First-principles data

Compound & Space group & System & Theory & Remark & Result \\
\hline
AlIn6GaN8 & P3m1 & on the lattice of ScIn6GaN8 & r2SCAN & - & avg. NN distance rNN 2.085 Å; average of the 4 shortest interatomic distances from the Al site 2.032 Å \\
BaLaScHfO6 & R3 & - & OFR2 & doubtful: the cell and its end members may not have kept one structure & mixing energy relative to BaLa2HfO6 and BaSc2HfO6 in the R3 structure -12.21 meV/atom \\
orthorhombic MgPt5 & #65 & ε = +1.5% along [100], all other strain components zero & r2SCAN & without LO-TO splitting & ω_max(Γ) 281 1/cm \\
orthorhombic WHfSi2 & #44 & - & r2SCAN & - & formation energy per atom -0.17 eV/atom \\
hexagonal TaIr3 & #194 & - & MACE-MPA-0 (machine-learned potential) & - & lowest Γ-point phonon frequency excluding acoustic modes (imaginary reported as negative) 96.83 1/cm \\
rhombohedral InB4N3As2 & #160 & - & r2SCAN & without LO-TO splitting & ω_max(Γ) 1128 1/cm \\
tetragonal LaAu2ZnSi & #119 & - & PBEsol & - & average volume per atom 19.8 Å^3/atom \\
monoclinic ordered In0.5Ga0.5Se0.25S0.5Te0.25 & #8 & - & r²SCAN+D3(BJ) & - & density ρ 4.939 g/cc; avg. NN distance rNN 2.456 Å; a 16.51 Å; lattice parameter b 3.897 Å; lattice parameter c 6.741 Å; β (conventional cell) 97.23 ° \\
monoclinic Sr2Ta2O7 & #12 & - & MACE-MPA-0 (machine-learned potential) & - & bulk modulus K 75 GPa \\
Cd4Pb2Se3STe2 & C2 & - & HSE06 & - & density ρ 5.684 g/cc; avg. NN distance rNN 2.707 Å; a 6.413 Å; lattice parameter b 19.75 Å; lattice parameter c 6.410 Å; β (conventional cell) 92.57 ° \\
CsCl-type RhIn & - & (110) biaxial strain, ε = +1.6% & HISS & - & lowest Γ-point phonon frequency excluding acoustic modes (imaginary reported as negative) 156.2 1/cm \\
HfZrBi2S2 & Imm2 & - & HSE06 & - & formation energy per atom -0.87 eV/atom \\